First-principles data

Calculations on α-CsReO4 with DFT-r2SCAN yield a percent change of axes for 1 percent of volume (a) of 0.41 and a percent change of axes for 1 percent of volume (c) of 0.18.

With DFT-r2SCAN, we obtain for ZnZrO3 [R-3c, no. 167] a percent change of axes for 1 percent of volume (a) of 0.21 and a percent change of axes for 1 percent of volume (c) of 0.58.

With r2SCAN+rVV10, we obtain for MgSnSb2 [I-42d] a percent change of axes for 1 percent of volume (a) of 0.34 and a percent change of axes for 1 percent of volume (c) of 0.33.

With r2SCAN+rVV10, we obtain for MgZnSe2 [P-4m2, no. 115] a percent change of axes for 1 percent of volume (a) of 0.35 and a percent change of axes for 1 percent of volume (c) of 0.30.

Calculations on CdInSbTe [R3m] with r2SCAN+rVV10 yield a percent change of axes for 1 percent of volume (a) of 0.34 and a percent change of axes for 1 percent of volume (c) of 0.32.

With DFT-r2SCAN, we obtain for RuIr3O8 [Immm, no. 71] a percent change of axes for 1 percent of volume (a) of 0.18, a percent change of axes for 1 percent of volume (b) of 0.40 and a percent change of axes for 1 percent of volume (c) of 0.42.

With DFT-r2SCAN, we obtain for MgIn2N2 [R-3m, no. 166] a percent change of axes for 1 percent of volume (a) of 0.34 and a percent change of axes for 1 percent of volume (c) of 0.33.

Calculations on Fe3N [C2221, no. 20] with DFT-r2SCAN yield a percent change of axes for 1 percent of volume (a) of 0.40, a percent change of axes for 1 percent of volume (b) of 0.29 and a percent change of axes for 1 percent of volume (c) of 0.30.

Calculations on KNaGdNbO5 [P4/nmm, no. 129] with DFT-r2SCAN yield a percent change of axes for 1 percent of volume (a) of 0.25 and a percent change of axes for 1 percent of volume (c) of 0.51.

With DFT-r2SCAN, we obtain for Y2Hf2O5S2 [I4/mmm, no. 139] a percent change of axes for 1 percent of volume (a) of 0.34 and a percent change of axes for 1 percent of volume (c) of 0.33.

With DFT-r2SCAN, we obtain for NaBS2 [R-3c, no. 167] a percent change of axes for 1 percent of volume (a) of 0.24 and a percent change of axes for 1 percent of volume (c) of 0.53.

Calculations on Ca4Ti3O10 [Pbca] with DFT-r2SCAN yield a percent change of axes for 1 percent of volume (a) of 0.33, a percent change of axes for 1 percent of volume (b) of 0.40 and a percent change of axes for 1 percent of volume (c) of 0.27.